DFT results

TaV₂Mo₅ (space group I4/mmm, no. 139) | PET-OMat-S (machine-learned potential) | compression modulus: 227 GPa
Sr4SnTe5 (space group I4/mmm) | MACE-MPA-0 (machine-learned potential) | compression modulus: 36 GPa
TaNb₃N₄O₄ (space group Cm, no. 8) | DFT-PBEsol | compression modulus: 221 GPa
CdV2Te4 (space group C2/m) | MACE-MPA-0 (machine-learned potential) | compression modulus: 36 GPa
MgY2HfO6 (space group R-3) | DFT (LDA) | compression modulus: 124 GPa
MoAlB₄ (space group P6/mmm, no. 191) | DFT-PBEsol | compression modulus: 240 GPa
CdHgSeTe (space group I2₁2₁2₁, no. 24) | PET-MAD-S 1.6+D3(BJ) (machine-learned potential) | compression modulus: 44 GPa
Mg5Se3Te2 (space group Imm2) | DFT-PBEsol | compression modulus: 42 GPa
Ag₂Ir₅ (space group I4/mmm, no. 139) | DFT-PBEsol | compression modulus: 259 GPa
CdZn₂Se₂Te (space group Cmc2₁, no. 36) | DFT-PBEsol | compression modulus: 55 GPa
HfV₅W₂ (space group I4/mmm, no. 139) | DFT-PBEsol | compression modulus: 208 GPa
Au₂HgSnTe₄ (space group I4̄2m, no. 121) | DFT-PBEsol | compression modulus: 51 GPa
Li₂CdSnTe₄ (space group I4̄, no. 82) | PET-MAD-S 1.6+D3(BJ) (machine-learned potential) | compression modulus: 27 GPa
CaAlF6 (space group Fm-3m) | vdW-DF-cx | compression modulus: 55 GPa
BaAu2ZnGa (space group I-4m2) | PET-OMat-S (machine-learned potential) | compression modulus: 53 GPa
MnRuCoAl (space group F4̄3m, no. 216) | PET-OMat-S (machine-learned potential) | compression modulus: 212 GPa